Crystal; Symmetry; Theory; Remark; Mixing enthalpy with respect to Aea2 SrS3 and Aea2 SrO3 [meV atom⁻¹]
orthorhombic SrSO2; Aea2, #41; LAK; doubtful: the cell and its end members may not have kept one structure; -612.8